Ca3Ni2Sn7 in Cmmm; r2SCAN meta-GGA; bandwidth of hyperbolic dispersion 0.00 eV; C* (CIE L*C*h) 7; lightness L* 76.3; CIELAB a* 4; b* (yellowness/blueness) -5; minimum plasma frequency over polarization directions 2.88 eV